DFT results

- Co₄Ir₂TaTi (Pmm2), neutral Ta on the Ti site, simulation box of 32 atoms: r²SCAN density of electronic states g(E) within roughly 0.4 eV on either side of the Fermi level 0.796 states/eV per atom
- KAsF₆(112̄0) slab (R3̄m), 15.0 Å thick film: HSE calculated minimum vertical band gap 8.139 eV
- Li2AgInCl6 (R3), Pb substituting for In, 1 in 4: r²SCAN total magnetic moment per cell 1 μB, maximum local spin moment 0.114 μB
- Bi₄Ca₄O₈I₃Br (Cm): GGA-PBEsol mean atomic volume 21 Å³ per atom
- Ga₂TeS (C2/m), 2D sheet, thickness 1 layer: rVV10 E_vac − E_VBM 5.7 eV
- Pd₂W (I4/mmm): EAM (force field) second-order elastic constant C44 50.28 GPa, polycrystalline Poisson's ratio ν (Hill average) 0.409
- Ga₄ZnPd₃Sr₂ (P4̄m2): LDA density of electronic states g(E) within roughly 0.4 eV on either side of the Fermi level 0.513 states/eV per atom
- Fe3Co2Pt (P-3m1), (10-10) surface, 14.0 Å film: HSE calculated bandgap energy 0.0 eV
- MgCd3Se4 (P3m1), neutral Cd vacancy (site 3 of 3), 32-atom cell: r²SCAN calculated largest energy gap near the Fermi level 1.556 eV, calculated HOMO-LUMO gap 0.000 eV
- Cu8Ge (I4/mmm), (100) surface, 7.6 Å film: vdW-DF3-opt1 calculated bandgap energy 0.0 eV
- SnIn(112̄0) slab (P6̄m2), 14.6 Å thick film: HSE density of electronic states g(E) within roughly 0.2 eV on either side of the Fermi level 0.460 states/eV per atom
- IrSr₄O₆ (R3̄c), Ag-on-Ir substitution, on 1 of 4 sublattice sites: r²SCAN maximum local spin moment 0.748 μB
- Hf4Se7Te (P3m1): r2SCAN+D3(BJ) a-axis length 3.775 Å, lattice parameter c 25.17 Å
- ZrLaTe₃(1 0 0) slab (C2/m), 12.6 Å thick film: GGA-PBEsol work function Φ 3.9 eV
- Pt₅Ta, (110) thin film, film thickness ~14 Å, {311}-oriented with respect to the parent cubic axes: GGA-PBEsol density of electronic states g(E) within roughly 0.2 eV on either side of the Fermi level 0.655 states/eV per atom
- In₃Pd₂Y₃ (P31m), neutral Y on the In site, simulation box of 24 atoms: r²SCAN mean outward NN displacement Δr around the defect 0.029 Å, maximum displacement of a host atom from its unrelaxed position 0.253 Å
- Co₁₃V₃ (Amm2), neutral H in an interstitial position, simulation box of 32 atoms: r²SCAN (remark: doubtful) density of electronic states g(E) within roughly 0.4 eV on either side of the Fermi level 0.916 states/eV per atom, degree of spin polarisation around EF -41.74 %, total magnetic moment per cell 31.67 μB, maximum local spin moment 1.840 μB
- IrRh2In4 (R-3m), (10-11) surface, 3.8 Å film: MACE-MPA-0 (machine-learned potential) surface energy per unit area 1.0 J/m²
- Al₆Ni₃Co₂Rh (P4mm), Ga-on-Al substitution (site 4 of 6), on 1 of 24 sublattice sites: GGA-PBEsol density of electronic states g(E) within roughly 0.4 eV on either side of the Fermi level 0.464 states/eV per atom, degree of spin polarisation around EF 2.92 %, maximum local spin moment 0.154 μB
- Nb₄SiBi₂, (100) thin film, about 10 Å thick, orientation given in the ordered crystal's axes, with tantalum in place of the outermost niobium: GGA-PBEsol density of electronic states g(E) within roughly 0.2 eV on either side of the Fermi level 0.671 states/eV per atom
- In₂AgMnSe₄ (I4̄2m): GGA-PBEsol mean atomic volume 27 Å³ per atom
- Mg3AuN (Pm-3m), neutral Au-on-Mg antisite, 40-atom cell, from the pure elements: HSE (remark: doubtful: it includes the strain energy of another functional's geometry) energy of formation 1.5 eV
- In₄PdIrBa₂(0 1 0) slab (Amm2), 11.3 Å thick film: SCAN+rVV10 (remark: doubtful: it includes the strain energy of another functional's geometry) surface energy per unit area 1.0 J/m²
- CdRb₂Ge (Cmcm), P-on-Ge substitution, on 1 of 8 sublattice sites: r²SCAN (remark: doubtful) energy of substitution -0.5 eV